First-principles data

a-InGaO (In:Ga = 1:5), O atom (bonded to 3 Ga; 2.71 Å from the defect) at interstitial H (charge +1; as a hydroxyl; nearest metals Ga at 2.3 Å, Ga at 2.5 Å, Ga at 2.6 Å, Ga at 3.0 Å and Ga at 3.2 Å)
functional: HSE06 on r2SCAN geometries
remark: such values missed their lab check; a learned potential made the glass
NQCC C_Q for ¹⁷O: 6.07 MHz

a-InGaZnO (In:Ga:Zn = 2:3:1), O atom (bonded to 1 In, 1 Ga and 2 Zn at 1.87 to 2.11 Å), defect-free, quenched sample 6
functional: r2SCAN with semicore states
remark: such values missed their lab check; a learned potential made the glass
NQCC C_Q for ¹⁷O: -2.70 MHz

a-InGaZnO (In:Ga:Zn = 3:1:1), O atom (bonded to 3 In; 2.81 Å from the defect) at an O vacancy (charge 0; the missing O was bonded to 2 In and 1 Ga; nearest metals In at 1.6 Å, Ga at 1.7 Å, In at 2.2 Å, In at 3.1 Å and Zn at 3.5 Å)
functional: HSE06 on r2SCAN geometries
remark: such values missed their lab check; a learned potential made the glass
NQCC C_Q for ¹⁷O: 6.03 MHz

a-InGaO (In:Ga = 1:2), O atom (bonded to 2 In and 1 Ga; 3.88 Å from the defect) at an O vacancy holding one H (charge -1; as H on metal; the missing O was bonded to 3 Ga; nearest metals Ga at 1.6 Å, In at 2.2 Å, Ga at 2.3 Å, Ga at 2.9 Å and Ga at 3.4 Å)
functional: HSE06 on r2SCAN geometries
remark: such values missed their lab check; a learned potential made the glass; metals trap two of the electrons, and in HSE06 such forms are almost never as stable as charge +1
NQCC C_Q for ¹⁷O: 6.19 MHz

a-InGaZnO (In:Ga:Zn = 1:4:1), O atom (bonded to 1 In, 1 Ga and 1 Zn; 3.25 Å from the defect) at an O vacancy holding one H (charge +1; as H on metal; the missing O was bonded to 1 In and 2 Ga; nearest metals Ga at 2.1 Å, In at 2.5 Å, Ga at 2.6 Å, Ga at 3.2 Å and Ga at 3.4 Å)
functional: LAK on r2SCAN geometries
remark: such values missed their lab check; a learned potential made the glass
NQCC C_Q for ¹⁷O: 5.24 MHz

amorphous In-Ga-Zn oxide (In:Ga:Zn = 3:2:1), O atom (bonded to 2 In and 1 Ga at 1.84 to 2.15 Å), defect-free, quenched sample 3
functional: r2SCAN with semicore states
remark: such values missed their lab check; a learned potential made the glass
NQCC C_Q for ¹⁷O: 4.61 MHz

a-GaZnO (Ga:Zn = 5:1), O atom (bonded to 3 Ga; 3.41 Å from the defect) at interstitial H (charge -1; as H on metal; nearest metals Ga at 1.5 Å, Zn at 2.1 Å, Ga at 2.5 Å, Ga at 2.8 Å and Ga at 2.9 Å)
functional: DFT-r2SCAN
remark: such values missed their lab check; a learned potential made the glass; usually not the lowest form at this charge
NQCC C_Q for ¹⁷O: 3.52 MHz
η_Q: 0.66

amorphous InGaZnO4 of low density (4.75 g/cm³), O atom (bonded to 1 In, 1 Ga and 1 Zn; 3.39 Å from the defect) at an O vacancy with one H 4.1 Å away (charge +1; as H on metal; the missing O was bonded to 2 Ga and 1 Zn; the metals nearest to the vacant site are Zn at 2.0 Å, Ga at 2.5 Å, Ga at 3.3 Å, In at 3.6 Å and In at 3.7 Å)
functional: DFT-r2SCAN
remark: such values missed their lab check; a learned potential made the glass; includes a lasting rearrangement of the glass
NQCC C_Q for ¹⁷O: 5.73 MHz
η_Q: 0.42

a-GaZnO (Ga:Zn = 2:1), O atom (bonded to 1 Ga and 2 Zn; 2.77 Å from the defect) at an O vacancy with one H 3.5 Å away (charge -1; as H on metal; the missing O was bonded to 2 Ga and 1 Zn; the metals nearest to the vacant site are Ga at 1.3 Å, Ga at 1.8 Å, Zn at 2.1 Å, Ga at 3.2 Å and Ga at 3.5 Å)
functional: LAK on r2SCAN geometries
remark: such values missed their lab check; a learned potential made the glass; metals trap two of the electrons
NQCC C_Q for ¹⁷O: 6.41 MHz

a-InGaZnO (In:Ga:Zn = 1:3:2), O atom (bonded to 1 In, 1 Ga and 1 Zn; to 1 In, 1 Ga and 2 Zn without the defect; 2.70 Å from the defect) at interstitial H (charge +1; as a hydroxyl; nearest metals Ga at 2.3 Å, Zn at 2.4 Å, Zn at 2.4 Å, Ga at 2.7 Å and Zn at 2.7 Å)
functional: LAK on r2SCAN geometries
remark: such values missed their lab check; a learned potential made the glass
NQCC C_Q for ¹⁷O: 4.52 MHz

amorphous In-Ga-Zn oxide (In:Ga:Zn = 1:2:1), O atom (bonded to 2 Ga and 2 Zn; 3.58 Å from the defect) at an O vacancy holding one H (charge -1; as H on metal; the missing O was bonded to 2 Ga and 1 Zn; nearest metals Ga at 1.4 Å, Ga at 2.1 Å, Zn at 2.6 Å, Ga at 2.9 Å and Ga at 3.1 Å)
functional: DFT-r2SCAN
remark: such values missed their lab check; a learned potential made the glass; it may ionize in a larger cell; metals trap two of the electrons, and in HSE06 such forms are almost never as stable as charge +1
NQCC C_Q for ¹⁷O: -3.22 MHz
η_Q: 0.57

a-InGaO (In:Ga = 3:1), O atom (bonded to 3 In and 1 Ga; 2.61 Å from the defect) at an O vacancy with one H 3.6 Å away (charge -1; as H on metal; the missing O was bonded to 3 In and 1 Ga; the metals nearest to the vacant site are Ga at 1.3 Å, In at 1.7 Å, In at 2.6 Å, In at 2.6 Å and In at 3.7 Å)
functional: DFT-r2SCAN
remark: such values missed their lab check; a learned potential made the glass; metals trap two of the electrons, and in HSE06 such forms are almost never as stable as charge +1
NQCC C_Q for ¹⁷O: 2.73 MHz
η_Q: 0.62